Calculated properties

We ran HSE06 hybrid DFT on Ca2Pt2Cd (#71) (remark: not checked against measurements) and found that its ballistic conductance per unit area across the (111) plane is 0.553 ×10¹⁵ S/m² and its mean ballistic G/A, averaged over all planes is 0.512 ×10¹⁵ S/m².